We ran PBE0 on monoclinic ordered NbAs0.5P0.5 (space group Cc) (+1.6% biaxial strain in the (001) plane) and found that its computed bandgap energy is 0.00 eV.
When cubic double perovskite CoFeLa2O6 is calculated with PBEsol, the maximum local spin moment is 3.549 Bohr magnetons.